Calculations on aqueous-phase [Zr(C5H7O2)2(H2O)4]2+ (square antiprismatic, singlet, ligand bound by 4 carbonyl O; ligand, in any protonation state: acetylacetonate) with ωB97M-V/SMD//B3LYP-D4 with no outer waters yield a lowest Wiberg bond order from Zr to the ligand's carbonyl O of 0.53, a highest Wiberg bond order from Zr to the ligand's carbonyl O of 0.55, a smallest Zr–O(water) Wiberg bond index (WBI) of 0.31 and a greatest Zr–Ow Wiberg index among the water ligands of 0.34.